Calculations on the loss of AsH<sub>3</sub> from BCl<sub>3</sub>(AsH<sub>3</sub>) to give BCl<sub>3</sub> in the gas phase with r2SCAN-D4//ωB97X-D3(BJ) (remark: not checked against measurements) yield a bond dissociation energy (BDE) at 0 K of -0.06 eV.